formula  symmetry  functional  P-site bond length averaged over the 6 nearest neighbours [Å]
Ag2BiPS4  No. 12  DFT (PBEsol)  2.529
ordered Ta0.5Nb0.5P  No. 8  DFT (PBE)  2.543
Sc5Al2P7  No. 12  DFT (r2SCAN)  2.631
Hf4Zr2CP5  Cm  DFT (r2SCAN)  2.626